First-principles data

crystal; symmetry; system; theory; remark; λep; electron MFP at 300 K [nm]; expt.
Al2 Ru3 Ta1; Cmmm; -; r2SCAN meta-GGA; -; 0.161; 21.84; -
Ge2 Si2 Ta1 W1; Cm; -; r2SCAN meta-GGA; -; 0.256; 12.27; -
Mo1 Si2 V3; Fmm2; on the lattice of Ta3MoSi2; DFT (PBEsol); doubtful; 0.986; 1.117; -
W; Im-3m; +0.75% uniaxial strain along [110]; r2SCAN meta-GGA; -; 0.256; 19.27; unstrained W (Im-3m): electron–phonon coupling constant 0.28 (bulk value)
CoNiB2; Amm2; at 12 GPa; r2SCAN meta-GGA; -; 0.337; 6.872; -
Cu1 Ni1 Ru1 Ta1; Pmmm; -; r2SCAN meta-GGA; -; 0.100; 26.26; -
Ni4 Zn1 Zr1; F-43m; -; DFT (PBEsol); -; 0.228; 5.316; -
C1 Ge1 V2; P6₃/mmc; +2.25% shear strain between [1-100] and [11-20]; r2SCAN meta-GGA; -; 0.466; 4.663; -
Au1 Pt1 Ti6; Pm-3; -; r2SCAN meta-GGA; -; 0.429; 2.836; -
Mo2 P4 Ta1 W1; Fmm2; -; r2SCAN meta-GGA; -; 0.284; 8.067; -
TaAl₃ (tantalum trialuminide); Pm-3m; -; DFT (PBEsol); -; 0.677; 4.967; -
Ga3 Sr2 Zn1; Pmm2; -; r2SCAN meta-GGA; -; 0.482; 5.115; -
L12 Ni₃Sn; -; -; r2SCAN meta-GGA; doubtful; 0.101; 16.16; -
Ag1 Mg2 Ni1; Fm-3m; -; r2SCAN meta-GGA; -; 0.222; 18.58; -
WMoRuPt; Pmmm; -; r2SCAN meta-GGA; -; 0.480; 8.620; -
half-Heusler MgPdSb; -; -; r2SCAN meta-GGA; -; 0.354; 11.65; -
NbVN2; Imm2; -; DFT (PBEsol); doubtful; 0.091; 20.35; -
Ca2 Mg1 Pd2; Immm; -; DFT (PBEsol); -; 0.152; 21.92; -
C3 Ti2 Zr1; Immm; -; DFT (PBEsol); -; 0.213; 17.54; -
Cu2 Ga1 Ti1; Fm-3m; -; DFT (PBEsol); -; 0.323; 6.088; -
N4 Ta1 Zr3; Pmm2; -; r2SCAN meta-GGA; -; 0.521; 5.784; -
As1 In4 N3; Pmm2; -; DFT (PBEsol); doubtful; 0.544; 7.579; -
Ga1 Si2 Y2; Immm; -; r2SCAN meta-GGA; -; 0.453; 6.392; -
Hf2 Si6 Ta1; C222; -; r2SCAN meta-GGA; -; 0.290; 14.21; -